Calculated properties

tetragonal Sr2SnBiP2 [P4mm, tetragonal], (110) surface, 9.4 Å film | r2SCAN meta-GGA | surface energy: 0.42 J/m2
rhombohedral Hg5SSe2Te2 [R3m, rhombohedral], (11-20) surface, 9.0 Å film | PET-MAD-S 1.6 (machine-learned potential) | surface energy: 0.16 J/m2
O3-NaRhO2, (11-20) surface, 9.4 Å film | SevenNet-0+D3(BJ) (machine-learned potential) | surface energy: 1.48 J/m2
WC-type tantalum(III) nitride, (11-20) surface, 5.8 Å film | DFT (PBEsol) | surface energy: 3.40 J/m2
monoclinic gallium sesquiselenide, (010) surface, 11.7 Å film | DFT (PBE) (remark: doubtful: it includes the strain energy of another functional's geometry) | surface energy: 0.31 J/m2
trigonal GaAl2AsSb2 [P3m1, trigonal], (11-20) surface, 6.4 Å film | DFT (PBE) | surface energy: 0.54 J/m2
ScNbSi2 [Pmc21], (010) surface, 15.6 Å film | DFT (PBE) | surface energy: 1.91 J/m2
rhombohedral BaSrNF [R3m, rhombohedral], (11-20) surface, 3.8 Å film | DFT (PBEsol) | surface energy: 0.52 J/m2